At the LDA level, AgAu$_4$In$_5$ in #6 (remark: doubtful: the cell and its end members may not have kept one structure) shows an energy of mixing from AgIn and AuIn in the Pm structure of -17.65 meV/atom.